Calculated properties

- trigonal KGaThCl6 (space group P-31c): r2SCAN+rVV10 effective mass of electrons 11.00 m_e